Computed values

| Formula | Case | Theory | Result |
|---|---|---|---|
| 3C-silicon carbide | B dopant on a C site adjacent to a B dopant on a C site, 3C polytype, charge -1, spin 1/2, about C2v symmetry | HSE06 | net spin on all the B atoms 0.48 electrons; net spin on all the C atoms 0.25 electrons; net spin on all the Si atoms 0.27 electrons |
| c-boron nitride | B vacancy adjacent to a S dopant on a N site, charge -1, spin 1/2, about C3v symmetry | DD-PBE0 on HSE06 geometries | net spin on all the B atoms 0.06 electrons; net spin on all the N atoms 0.61 electrons; net spin on all the S atoms 0.32 electrons |